Simulation summary

r2SCAN-L predicts that the point defect Al_Ca⁰ (18-fold site) in Ca2Al3Si4 in P2_1 (simulation box of 36 atoms) has a N(E) within ~0.4 eV of EF of 0.339 states/eV per atom.
GGA-PBEsol predicts that Ir7Al in Fm-3m has a N(E) within ~0.4 eV of EF of 0.812 states/eV per atom.
vdW-DF-cx gives Ir4PtCu in Amm2 a N(E) within ~0.4 eV of EF of 1.245 states/eV per atom.
vdW-DF-cx predicts that vanadium at the titanium position (site 2 of 2) in Ti2AlN in R3m (1/14 substitution) has a N(E) within ~0.4 eV of EF of 0.444 states/eV per atom.
GGA-PBEsol gives SrAgCuSi2 in I-4m2 a N(E) within ~0.4 eV of EF of 0.319 states/eV per atom.
EV93 gives MoGe in P2_13 a N(E) within ~0.4 eV of EF of 0.705 states/eV per atom.
BLYP predicts that the point defect As_Si in CaRh2GaSi in I4mm (1/5 substitution) has a N(E) within ~0.4 eV of EF of 0.391 states/eV per atom.
r2SCAN meta-GGA gives Pd3Au4Bi in I4/mmm a N(E) within ~0.4 eV of EF of 0.411 states/eV per atom.
r2SCAN meta-GGA predicts that the point defect Ni_P⁰ in Ti5Ni4P4 in P-1 (simulation box of 26 atoms) has a N(E) within ~0.4 eV of EF of 0.674 states/eV per atom.
r2SCAN+D3(BJ) predicts that SrIrSi in P2_13 has a N(E) within ~0.4 eV of EF of 0.557 states/eV per atom.
GGA-PBEsol gives the point defect Pd_Pt in Ti2Pt3Cu3 in R32 (1/12 substitution) a N(E) within ~0.4 eV of EF of 0.407 states/eV per atom.
GGA-PBEsol gives the point defect V_Ba⁰ in Ba3MgLa3Se8 in R-3m (simulation box of 30 atoms) a N(E) within ~0.4 eV of EF of 0.009 states/eV per atom.
GGA-PBEsol gives the point defect Vac_V⁰ in Cr2MoVO6 in R3 (simulation box of 40 atoms) a N(E) within ~0.4 eV of EF of 0.374 states/eV per atom, a spin polarisation near the Fermi level of -58.64 %, a net spin magnetic moment per cell of 8.999 μ_B and a maximum site-projected spin moment of 2.171 μ_B.
WC predicts that the point defect Hg_Al (next to 2 Ni and 6 Ru) in Ru6NiAl7 in R-3 (1/14 substitution) has a N(E) within ~0.4 eV of EF of 0.687 states/eV per atom.
GGA-PBEsol gives Zn substituting for In in Hf2Nb2In in I4/mmm (1 in 5) a N(E) within ~0.4 eV of EF of 0.883 states/eV per atom.
HSE06 hybrid DFT gives Y6Rh5Cu in Cmmm a N(E) within ~0.4 eV of EF of 0.442 states/eV per atom.
r2SCAN+rVV10 gives the point defect Cu_Al in L12 Ni3Al (1/8 substitution) a N(E) within ~0.4 eV of EF of 0.690 states/eV per atom, a spin polarisation near the Fermi level of -51.97 %, a net spin magnetic moment per cell of 8.428 μ_B and a maximum site-projected spin moment of 0.418 μ_B.
GGA-PBEsol gives the point defect Sn_Ca⁰ in CaLaInSn in F-43m (simulation box of 32 atoms) a N(E) within ~0.4 eV of EF of 0.662 states/eV per atom.
OFR2 predicts that a neutral C interstitial in Y5AgCu2 in I4/mcm (32-atom cell) has a N(E) within ~0.4 eV of EF of 1.098 states/eV per atom.
rMS-RPBEl predicts that the point defect Nb_Zr in MgZrAuAg in F-43m (1/8 substitution) has a N(E) within ~0.4 eV of EF of 0.442 states/eV per atom.
HSEsol predicts that Mg3ZnGa4 in P-1 has a N(E) within ~0.4 eV of EF of 0.302 states/eV per atom.
r2SCAN meta-GGA predicts that the point defect V_C⁰ (site 2 of 2) in Zr5C4N in Immm (simulation box of 30 atoms) has a N(E) within ~0.4 eV of EF of 0.198 states/eV per atom.
BEEF-vdW predicts that the point defect Mn_Ni (4-fold site) in Y2RuNi3Si4 in P-4m2 (1/12 substitution) has a N(E) within ~0.4 eV of EF of 0.434 states/eV per atom, a spin polarisation near the Fermi level of -4.19 %, a net spin magnetic moment per cell of 2.347 μ_B and a maximum site-projected spin moment of 2.477 μ_B.
HSE06 hybrid DFT gives the point defect Ga_Sc⁰ in Sc3PtGa5 in P-62m (simulation box of 27 atoms) a N(E) within ~0.4 eV of EF of 0.209 states/eV per atom.
DFT-LDA gives the point defect Vac_V⁰ in VSnS4 in Imma (simulation box of 36 atoms) a N(E) within ~0.4 eV of EF of 0.492 states/eV per atom, a spin polarisation near the Fermi level of 7.69 %, a net spin magnetic moment per cell of 0.531 μ_B and a maximum site-projected spin moment of 0.517 μ_B.
GGA-PBEsol gives the point defect Vac_Pt⁰ (site 3 of 4) in V2Pt9Ag in P4/mmm (simulation box of 24 atoms) a N(E) within ~0.4 eV of EF of 0.970 states/eV per atom, a spin polarisation near the Fermi level of 12.61 %, a net spin magnetic moment per cell of 0.762 μ_B and a maximum site-projected spin moment of 0.546 μ_B.
r2SCAN meta-GGA gives Cu2HgSnSe2Te2 in C2 a N(E) within ~0.4 eV of EF of 0.114 states/eV per atom.
HSE03 gives TaGe2 in P3_212 a N(E) within ~0.4 eV of EF of 0.281 states/eV per atom.
HSE06 hybrid DFT gives the point defect Cd_Mg in Mg2TaPt3 in P4/mmm (1/8 substitution) a N(E) within ~0.4 eV of EF of 0.343 states/eV per atom.
r2SCAN meta-GGA gives the point defect V_Se⁰ (3-fold site) in Ta2SnSe4 in Cm (simulation box of 35 atoms) a N(E) within ~0.4 eV of EF of 0.349 states/eV per atom.
HSE06 hybrid DFT predicts that a neutral Hf-on-Cu antisite (13-fold site) in HfTi3Cu2 in P4mm (24-atom cell) has a N(E) within ~0.4 eV of EF of 0.625 states/eV per atom.
optB86b-vdW predicts that Sc15BiTe4Se4 in P1 has a N(E) within ~0.4 eV of EF of 0.948 states/eV per atom.